DFT results

Sn [P6₃/mmc, no. 194]
functional: DFT-PBEsol
remark: doubtful
near-Fermi-level density of states (DOS, window half-width ≈ 0.2 eV): 0.061 states/eV per atom

Se [C2/m, no. 12]
functional: PW91
remark: doubtful
near-Fermi-level density of states (DOS, window half-width ≈ 0.2 eV): 0.184 states/eV per atom

ZrTiVN₃ [P3m1, no. 156], (112̄0) in-plane biaxial strain of -3%
functional: DFT-PBEsol
near-Fermi-level density of states (DOS, window half-width ≈ 0.2 eV): 0.497 states/eV per atom
strain energy per atom: 32.51 meV per atom
half-trace of the in-plane stress tensor (compression negative): -18.21 GPa

Ag3In3SnSb [Pm]
functional: DFT-PBE
near-Fermi-level density of states (DOS, window half-width ≈ 0.2 eV): 0.367 states/eV per atom

TaWN₂ [P6̄m2, no. 187], (101̄0) in-plane biaxial strain of -2.25%
functional: DFT-PBE
near-Fermi-level density of states (DOS, window half-width ≈ 0.2 eV): 0.405 states/eV per atom
average band velocity magnitude at EF: 5.588 10⁵ m/s

CuBiO₂ [R3̄m, no. 166], same cell size and shape as NaBiO₂
functional: WC
remark: doubtful
near-Fermi-level density of states (DOS, window half-width ≈ 0.2 eV): 0.159 states/eV per atom

WVS3Te [P3m1]
functional: DFT (LDA)
near-Fermi-level density of states (DOS, window half-width ≈ 0.2 eV): 0.570 states/eV per atom
maximum spin magnetic moment on a single atom: 0.001 μ_B
spin polarisation near the Fermi level: -29.14 %

ReVS₂Se₂ [P6̄m2, no. 187]
functional: r2SCAN+rVV10
near-Fermi-level density of states (DOS, window half-width ≈ 0.2 eV): 0.426 states/eV per atom
spin polarisation near the Fermi level: -8.03 %
maximum spin magnetic moment on a single atom: 0.918 μ_B